Calculated properties

Crystal	Theory	Remark	Dissociation energy at 0 K [eV]
gas-phase dissociation Mg(iPr)2⁺ → Mg(iPr) + iPr⁺	ωB97M-V//ωB97X-D3(BJ)	not checked against measurements	2.22
elimination of neutral CO from gaseous Ru(CO)4(PH3)⁻ (a loosely bound anionic complex) to form Ru(CO)3(PH3)⁻	ωB97M-V//ωB97X-D3(BJ)	not checked against measurements	0.62
gas-phase dissociation As(NH2)(OtBu)2⁻ → As(OtBu)2 + NH2⁻	ωB97M-V//ωB97X-D3(BJ)	not checked against measurements; the ion is at best metastable	2.27
gas-phase dissociation Mg(NEtMe)2⁻ → Mg(NEtMe) + NEtMe⁻	ωB97M-V//ωB97X-D3(BJ)	not checked against measurements	2.65